DFT results

Compound & Case & Method & Remark & Result \\
\hline
amorphous InGaZnO4 (cooled at 270 K/ps) & O atom (bonded to 2 In and 1 Zn at 1.90 to 2.10 Å), defect-free, quenched sample 5 & r²SCAN with semicore states & such values missed their lab check; a learned potential made the glass; the sign means little, as η is near 1 & ¹⁷O QCC (C_Q) 5.67 MHz \\
clean Si(111)-2×2 with adatoms & reaction H2O(g) → OH* + H* (dissociative adsorption; OH goes to the Si adatom and H to the Si rest atom) at an adatom and the nearest rest atom (bare Si and bare Si), simulation box cross-sectional area: 1.54 nm2 & transition-state theory on HSE06-D3(BJ)//r²SCAN+rVV10 & r2SCAN+rVV10 missed its lab check on barriers & log10 of the gas-surface reaction rate per available site (s⁻¹) at a reactant partial pressure of 1 Torr and 400 °C 3.8; log10 of the gas-surface reaction rate per available site (s⁻¹) at a reactant partial pressure of 1 Torr and 600 °C 3.4; log10 of the gas-surface reaction rate per available site (s⁻¹) at a reactant partial pressure of 1 Torr and 800 °C 3.3; log10 of the gas-surface reaction rate per available site (s⁻¹) at a reactant partial pressure of 1 Torr and 1000 °C 3.2; lg(k/s⁻¹) for passage over the barrier from the adsorbed state at 400 °C 10.8; lg(k/s⁻¹) for passage over the barrier from the adsorbed state at 600 °C 10.9 \\